Co3Sn2 (R-3m), +1.5% biaxial strain in the (0001) plane | GGA-PBE | near-Fermi-level density of states (DOS, window half-width ≈ 0.2 eV): 1.100 states/eV per atom | spin polarization near EF: -44.39 % | largest on-site spin moment: 0.485 μB
Sr2RuSnO6 (I4/m), -0.5% biaxial strain in the (100) plane | BLYP (remark: not the ground state) | near-Fermi-level density of states (DOS, window half-width ≈ 0.2 eV): 0.422 states/eV per atom | spin polarization near EF: -99.67 % | largest on-site spin moment: 1.353 μB
orthorhombic Cu4AuPd3 (Pmm2, #25), uniaxial strain ε = -3% along [001] | GGA-PBE (remark: doubtful: the k-mesh, or the interpolation on it, may be too coarse) | near-Fermi-level density of states (DOS, window half-width ≈ 0.2 eV): 0.402 states/eV per atom
orthorhombic PbAu2P2 (Cmcm, #63), +1.5% biaxial strain parallel to (010), zero out-of-plane strain | GGA-PBE | near-Fermi-level density of states (DOS, window half-width ≈ 0.2 eV): 0.353 states/eV per atom | total energy per atom referenced to zero strain: 5.626 meV atom⁻¹ | mean biaxial stress (tension positive): 2.618 GPa
monoclinic WTaSe4 (P2/m, #10) | GGA-PBEsol | near-Fermi-level density of states (DOS, window half-width ≈ 0.2 eV): 0.495 states/eV per atom
orthorhombic Pb2AlPd3Br2 (Imm2, #44) | r2SCAN+rVV10 (remark: doubtful: the k-mesh, or the interpolation on it, may be too coarse) | near-Fermi-level density of states (DOS, window half-width ≈ 0.2 eV): 0.338 states/eV per atom
rhombohedral iron sesquioxide (R-3c, #167), uniaxial strain ε = +1% along [11-20] | GGA-PBE | near-Fermi-level density of states (DOS, window half-width ≈ 0.2 eV): 0.753 states/eV per atom | spin polarization near EF: -97.64 % | largest on-site spin moment: 0.944 μB | total energy per atom referenced to zero strain: -0.390 meV atom⁻¹ | uniaxial stress (+ tensile, − compressive): 0.712 GPa; vs observed: unstrained Fe2O3 (α, corundum, R-3c): ordered moment = 5 μB (for Fe, approximate, neutron diffraction)
SrCu2O3 (Cmmm), -1% biaxial strain in the (001) plane | RPBE | near-Fermi-level density of states (DOS, window half-width ≈ 0.2 eV): 0.329 states/eV per atom | total energy per atom referenced to zero strain: 3.028 meV atom⁻¹ | mean biaxial stress (tension positive): -3.452 GPa
CaCu5-type Pt5Sr, at the lattice parameters of CaPt5 | GGA-PBEsol | near-Fermi-level density of states (DOS, window half-width ≈ 0.2 eV): 0.573 states/eV per atom
tetragonal ordered Ba0.5Sr0.5TiSe3 (P4/mmm, #123) | revPBE (remark: doubtful) | near-Fermi-level density of states (DOS, window half-width ≈ 0.2 eV): 0.328 states/eV per atom
TaWSe2Te2, freestanding sheet | GGA-PBE | near-Fermi-level density of states (DOS, window half-width ≈ 0.2 eV): 0.386 states/eV per atom
Si5C3Ge2 (R3m), +2% biaxial strain in the (0001) plane | GFN1-xTB (tight binding) | near-Fermi-level density of states (DOS, window half-width ≈ 0.2 eV): 0.074 states/eV per atom | total energy per atom referenced to zero strain: 7.966 meV atom⁻¹ | mean biaxial stress (tension positive): 4.309 GPa
monoclinic Mo3W2Ta (Pm, #6), uniaxial strain ε = -0.75% along [100] | GGA-PBEsol | near-Fermi-level density of states (DOS, window half-width ≈ 0.2 eV): 0.451 states/eV per atom | total energy per atom referenced to zero strain: 0.901 meV atom⁻¹ | uniaxial stress (+ tensile, − compressive): -2.320 GPa
rhombohedral CoPdOS (R3m, #160), ε_biax = +1% in the (11-20) plane | LAK (remark: doubtful) | near-Fermi-level density of states (DOS, window half-width ≈ 0.2 eV): 0.185 states/eV per atom
monoclinic Al2NiPt (P21, #4) | LDA (remark: doubtful) | near-Fermi-level density of states (DOS, window half-width ≈ 0.2 eV): 0.223 states/eV per atom
orthorhombic CrHfN (Cmmm, #65), +2.25% shear deformation between [100] and [001] | GGA-PBEsol | near-Fermi-level density of states (DOS, window half-width ≈ 0.2 eV): 0.789 states/eV per atom | spin polarization near EF: 11.80 % | largest on-site spin moment: 0.808 μB